HISS gives TiCoNi2Ge2 (space group P4mm) (on the lattice of TiPdNi2Ge2) a theoretical band-gap energy of 0.00 eV.
r2SCAN+rVV10 gives Al3B3N4P2 (space group #156) an average volume per atom of 10.6 Å³ per atom.
DFT-PBEsol gives W3Se3S2Te (space group #8) a theoretical band-gap energy of 0.79 eV.
DFT-r2SCAN predicts that wolframite-type MnMoO4 (space group P2/c) (on the lattice of MgMoO4) has a mean distance to the closest neighbouring atom of 1.865 Å and a mean bond length between the Mn site and its 6 nearest neighbours of 2.094 Å.